{"formula": "Na3B20", "sg": "Cmmm", "xc": "r²SCAN", "real part ε1 of the complex permittivity for 633 nm light": 3.5, "absorptive part ε2 of the complex permittivity for 633 nm light": 0.60}
{"formula": "Li4RhH4", "sg": "I4/m", "xc": "r²SCAN", "real part ε1 of the complex permittivity for 633 nm light": -0.54, "absorptive part ε2 of the complex permittivity for 633 nm light": 0.77}
{"formula": "La6Ag5Al", "sg": "Cmmm", "xc": "r²SCAN", "real part ε1 of the complex permittivity for 633 nm light": -5.2, "absorptive part ε2 of the complex permittivity for 633 nm light": 14}
{"formula": "AgZn3Ga12", "sg": "C2/m", "xc": "r²SCAN", "real part ε1 of the complex permittivity for 633 nm light": -42, "absorptive part ε2 of the complex permittivity for 633 nm light": 23}
{"formula": "LaYPt", "sg": "P4/nmm", "xc": "r²SCAN", "real part ε1 of the complex permittivity for 633 nm light": -3.6, "absorptive part ε2 of the complex permittivity for 633 nm light": 18}
{"formula": "ZrCuSiP", "sg": "P4/nmm", "xc": "r²SCAN", "real part ε1 of the complex permittivity for 633 nm light": 8.4, "absorptive part ε2 of the complex permittivity for 633 nm light": 20}
{"formula": "CaSc3Au4", "sg": "R-3m", "xc": "r²SCAN", "real part ε1 of the complex permittivity for 633 nm light": -3.7, "absorptive part ε2 of the complex permittivity for 633 nm light": 6.8}
{"formula": "Y8Te4SeS3", "sg": "R-3m", "xc": "r2SCAN+rVV10", "real part ε1 of the complex permittivity for 633 nm light": 0.20, "absorptive part ε2 of the complex permittivity for 633 nm light": 14}
{"formula": "PtTe5", "sg": "P2/m", "xc": "r2SCAN+rVV10", "real part ε1 of the complex permittivity for 633 nm light": -15, "absorptive part ε2 of the complex permittivity for 633 nm light": 28}
{"formula": "La2AuC2", "sg": "C2/c", "xc": "r²SCAN", "real part ε1 of the complex permittivity for 633 nm light": -2.3, "absorptive part ε2 of the complex permittivity for 633 nm light": 11}
{"formula": "Ni5Sb2", "sg": "C2/m", "xc": "r²SCAN", "real part ε1 of the complex permittivity for 633 nm light": -3.9, "absorptive part ε2 of the complex permittivity for 633 nm light": 12}
{"formula": "La3CoGa", "sg": "C2/m", "xc": "r²SCAN", "real part ε1 of the complex permittivity for 633 nm light": -0.88, "absorptive part ε2 of the complex permittivity for 633 nm light": 23}
{"formula": "LaPd2Al", "sg": "Pnma", "xc": "r²SCAN", "real part ε1 of the complex permittivity for 633 nm light": -3.7, "absorptive part ε2 of the complex permittivity for 633 nm light": 20}
{"formula": "MnAu3", "sg": "P4/mmm", "xc": "r²SCAN", "real part ε1 of the complex permittivity for 633 nm light": -7.1, "absorptive part ε2 of the complex permittivity for 633 nm light": 13}
{"formula": "SrRhGa2", "sg": "Cmcm", "xc": "r²SCAN", "real part ε1 of the complex permittivity for 633 nm light": -7.7, "absorptive part ε2 of the complex permittivity for 633 nm light": 9.8}
{"formula": "Ti3IrSe6", "sg": "R-3", "xc": "r²SCAN", "real part ε1 of the complex permittivity for 633 nm light": 2.7, "absorptive part ε2 of the complex permittivity for 633 nm light": 10}